The (110) surface of Ga2TeSe2 (No. 9) was studied in r²SCAN (remark: may be polar), where its surface energy equals 0.4 J/m2.

The (001) surface of MgAlCrO4 spinel (No. 74) was studied in r2SCAN+U, where its surface energy equals 1.8 J/m2.

The (110) surface of Ga2Si2O7 (C2/m) was studied in r²SCAN, where its surface energy equals 0.7 J/m2.

Within r2SCAN+rVV10, the (111) surface of Ag5SbS4 (No. 9) is found to have a surface energy of 0.5 J/m2.

The (110) surface of MgZnSnO4 (No. 74) was studied in r²SCAN, where its surface energy equals 1.3 J/m2.

Within r2SCAN+U, the (010) surface of LiMnVO4 (Cmcm) is found to have a surface energy of 0.6 J/m2.

The (11-1) surface of Al2SnCl8 (No. 15) was studied in r2SCAN+rVV10, where its surface energy equals 0.1 J/m2.

The (010) surface of Ba2Ta2O7 (No. 63) was studied in r²SCAN, where its surface energy equals 0.4 J/m2.

The (110) surface of pyrochlore Lu2V2O7 (Fd-3m) was studied in r²SCAN, where its surface energy equals 1.1 J/m2.

The (021) surface of Pd13Te2 (No. 12) was studied in r²SCAN, where its surface energy equals 1.3 J/m2.

Within r²SCAN, the (110) surface of BaSrMgWO6 (No. 216) is found to have a surface energy of 1.2 J/m2.

Within r²SCAN, the (100) surface of CsLiCrO4 (F-43m) (no spin) is found to have a surface energy of 0.4 J/m2.

The (113) surface of SrAl2S4 (Fddd) was studied in r²SCAN, where its surface energy equals 0.6 J/m2.

The (210) surface of OsSi (Pm-3m) was studied in r²SCAN, where its surface energy equals 2.2 J/m2.

The (100) surface of AgAlSnSe4 (No. 82) was studied in r2SCAN+rVV10, where its surface energy equals 0.7 J/m2.

Within r²SCAN, the (023) surface of Ti4ZnN2 (No. 63) is found to have a surface energy of 2.2 J/m2.